Task: estimate the BEEF-vdW result for Ag4ZnIn2 in C2/m.
Answer: formation energy 0.02 eV/atom

Task: estimate the GGA-PBEsol result for TaTi3Ru4 in Im-3m.
Answer: formation energy -0.66 eV/atom